compound  space group  case  theory  remark  result
MgSnBi2  I-42d, tetragonal  -  r²SCAN+rVV10  without LO-TO splitting  highest Γ-point phonon frequency 239 1/cm
TlZnPO4  P21  -  r2SCAN  signs depend on the cell's orientation  piezoelectric stress coefficient e34 -0.06 C m⁻²; piezoelectric stress coefficient e36 -0.01 C m⁻²
CsAsF4  P2_1, monoclinic  -  r2SCAN  -  stiffness matrix element C11 23.4 GPa; stiffness matrix element C12 13.1 GPa; stiffness matrix element C13 11.5 GPa; stiffness matrix element C22 21.3 GPa; stiffness matrix element C23 6.8 GPa; stiffness matrix element C33 30.5 GPa
Ni4Pt3  Immm, orthorhombic  -  PBEsol  -  a-axis resistivity at 300 K 3.4 μΩ·cm; b-axis resistivity at 300 K 4.6 μΩ·cm; c-axis resistivity at 300 K 6.5 μΩ·cm
Y3Ir2In3  P-62m, hexagonal  -  PBEsol+SOC  -  ωp 3.4 eV; ⟨v_F²⟩^(1/2) 0.39 ×10⁶ m/s; total DOS at the Fermi level (both spins) 0.64 per eV per atom; electron-phonon coupling parameter λep 0.57; electron–phonon transport coupling constant λtr 0.67; λtr-weighted median phonon energy 9.4 meV
SnNb3S6  P6322  -  r2SCAN  -  electron-phonon coupling parameter λep 0.38; percentage of the electron-phonon coupling constant λ from the three lowest branches 3 %; superconducting Tc 0.24 K; anisotropic Tc 0.26 K; Tc (McMillan) 0.28 K; superconducting transition temperature from the Allen–Dynes formula 0.28 K
SrGa2O4  P21/c  at 600 K  r2SCAN  -  cubic anharmonic force as a percentage of the harmonic force at classical thermal displacements 24; four-phonon scattering as a percentage of all scattering of heat-carrying phonons 28; wave-like tunneling share of κL in percent 60
SrAu2Al5  Immm, orthorhombic  -  r2SCAN  -  temperature coefficient of resistivity at 300 K 0.37 % per K; electrical resistivity at 77 K 2.4 μΩ·cm; resistivity of a 8 nm nanowire along the most favorable of the three axes at 300 K 29 μΩ·cm; current-weighted electron mean free path at 300 K 13 nm; Drude scattering time τ at 300 K 13 fs; Wiedemann–Franz electronic thermal conductivity at 300 K 46 W/m-K
olivine-type Ca2SnS4  -  positive charge carriers (holes)  HSE06+SOC  -  thermopower at 300 K for a doping level of 1e+18 cm⁻³ 528 uV/K; thermopower at 300 K for a doping level of 1e+19 cm⁻³ 335 uV/K; thermopower at 300 K for a doping level of 1e+20 cm⁻³ 172 uV/K; thermopower at 300 K for a doping level of 1e+21 cm⁻³ 61 uV/K
ordered BaSe0.75S0.25  R-3m, rhombohedral  -  r²SCAN+rVV10  -  average volume per atom 35.2 A^3/atom
Na3Ca3GaP4  P6_3mc, hexagonal  -  r2SCAN  signs depend on the cell's orientation  frequency-doubling coefficient d33 24.1 pm/V; frequency-doubling coefficient d31 -14.8 pm/V
GdWO4Br  P-1  at 300 K  r2SCAN  -  phonon frequency below which 50% of the heat is carried for a grain size of 100 nm 49 1/cm; phonon frequency below which 90% of the heat is carried for a grain size of 100 nm 294 1/cm
BaCoOS  Cmcm, orthorhombic  O 1s core electrons, reference: IrO2, in space group 136  r2SCAN  -  binding energy with respect to the top of the valence band 529.14 eV; ΔBE -0.86 eV; initial-state term of the binding energy shift ΔEB -1.59 eV; core-hole screening contribution to the binding energy shift 0.73 eV
Ba3AgBiO6  R-3c, rhombohedral  -  r2SCAN  -  maximum phonon frequency 555 1/cm; arithmetic mean of the phonon frequencies 224 1/cm; Debye temperature from the mean lattice vibrational frequency 430 K; largest phonon band gap 40 1/cm; zero-point energy 41.7 meV/atom; cV(298 K) 0.293 J g⁻¹ K⁻¹
chalcopyrite CdSiP2  -  -  r2SCAN  -  stiffness matrix element C11 127 GPa; stiffness matrix element C12 59.0 GPa; stiffness matrix element C13 67.1 GPa; stiffness matrix element C33 110 GPa; stiffness matrix element C44 57.9 GPa; stiffness matrix element C66 54.1 GPa
anticotunnite Cs2Se  -  -  r²SCAN+rVV10  -  square root of the per-axis mean-square displacement (MSD) of Cs at 298 K 0.194 Å; square root of the per-axis mean-square displacement (MSD) of Se at 298 K 0.183 Å
Ba2P7Cl  P21/m  electrons  r²SCAN+SOC  -  thermopower at 600 K for a doping level of 1e+18 cm⁻³ -598 uV/K; thermopower at 600 K for a doping level of 1e+19 cm⁻³ -401 uV/K; thermopower at 600 K for a doping level of 1e+20 cm⁻³ -214 uV/K; thermopower at 600 K for a doping level of 1e+21 cm⁻³ -80 uV/K
CuGaGeS4  I-4, tetragonal  positive charge carriers (holes)  HSE06+SOC  -  thermopower at 600 K for a doping level of 1e+18 cm⁻³ 750 uV/K; thermopower at 600 K for a doping level of 1e+19 cm⁻³ 551 uV/K; thermopower at 600 K for a doping level of 1e+20 cm⁻³ 355 uV/K; thermopower at 600 K for a doping level of 1e+21 cm⁻³ 170 uV/K
post-titanite CaGe2O5  -  -  r2SCAN  -  average linear CTE at 1000 K 9.3 ppm/°C; average linear CTE at 1300 K 9.5 ppm/°C
half-Heusler LiMgBi  -  -  r²SCAN+rVV10 and r²SCAN  signs depend on the cell's orientation  d14 1.1 pC/N
ordered CdTe0.25Se0.75  Pmm2, orthorhombic  -  r²SCAN and r²SCAN+rVV10  signs depend on the cell's orientation  clamped-ion electro-optic coefficient r42 3.58 pm/V; clamped-ion electro-optic coefficient r51 -3.55 pm/V; clamped-ion electro-optic coefficient r23 3.58 pm/V; clamped-ion electro-optic coefficient r13 -3.52 pm/V; clamped-ion electro-optic coefficient r33 0.04 pm/V
Lu2O2(O2)  C2/m, monoclinic  -  r2SCAN  -  average longitudinal optical (LO) phonon energy 64 meV
Ca2TaWN5  Cmc2_1, orthorhombic  -  r2SCAN  -  maximum phonon frequency 959 1/cm; frequency of the highest longitudinal optical (LO) mode at the Γ point 939 1/cm
MgHgSe2  P-4m2  -  r²SCAN+rVV10  without LO-TO splitting  highest Γ-point phonon frequency 286 1/cm
Na4Zr2Si3O12  R-3c  -  r2SCAN  -  square root of the per-axis mean-square displacement (MSD) of Na at 298 K 0.163 Å; square root of the per-axis mean-square displacement (MSD) of Zr at 298 K 0.064 Å; square root of the per-axis mean-square displacement (MSD) of Si at 298 K 0.075 Å; square root of the per-axis mean-square displacement (MSD) of O at 298 K 0.120 Å
WMo2Se2S4  P3m1, trigonal  -  r²SCAN+SOC  The undoped crystal's own electrons and holes change the coefficient by 10 μV/K or more up to 10¹⁹ per cm³ at 900 K, and the second set's often at heavier doping and lower temperature too. Those values hang on the gap, and on giving electrons and holes the same relaxation time. r2SCAN usually makes a gap too narrow. HSE06 gives these bands a gap of 1.08 eV  intrinsic carrier density at 600 K 4.6e+16 cm⁻³; intrinsic carrier density at 900 K 1.1e+18 cm⁻³
HfZrO4  P21/c  -  HSE06  -  high-frequency relative permittivity 4.22; n 2.05; optical birefringence 0.117; normal-incidence reflectance below the band gap 0.119; high-frequency polarizability α∞ 9.42 Å³ per formula unit
La3Sc5O12  Ia-3d, cubic  -  r2SCAN  -  static dielectric constant κ 17.3
Ba2ScO3F  I4mm  -  r2SCAN  -  square of the largest thickness-shear coupling factor k 3.4 %; highest transverse thin-film piezoelectric coefficient e31,f 0.55 C m⁻²; maximum harvesting FOM (e31,f)²/(ε_0ε_r) 2.5 GPa
Mn2TiO4  P4_322, tetragonal  -  r²SCAN+U and HSE06  -  square of the largest thickness-shear coupling factor k 0.0 %; highest transverse thin-film piezoelectric coefficient e31,f 0.02 C m⁻²; maximum harvesting FOM (e31,f)²/(ε_0ε_r) 0 GPa
Nd2O2(CN2)  P-3m1, trigonal  electrons in the conduction band  r²SCAN+SOC  -  peak τ-scaled power factor σS²/τ at 300 K 16 ×10¹⁰ W/(m K² s); peak τ-scaled power factor σS²/τ at 600 K 33 ×10¹⁰ W/(m K² s); peak τ-scaled power factor σS²/τ at 900 K 45 ×10¹⁰ W/(m K² s)
Mg3Ta2O8  C2/c, monoclinic  -  r2SCAN  -  square root of the per-axis mean-square displacement (MSD) of Mg at 298 K 0.090 Å; square root of the per-axis mean-square displacement (MSD) of Ta at 298 K 0.071 Å; square root of the per-axis mean-square displacement (MSD) of O at 298 K 0.091 Å